DFT results

ordered Sr0.5Ca0.5BiO3 (R3) by DFT-LDA (remark: doubtful: it includes the strain energy of another functional's geometry) -> mixing enthalpy with respect to R-3 SrBiO3 and R-3 CaBiO3 4.050 meV per atom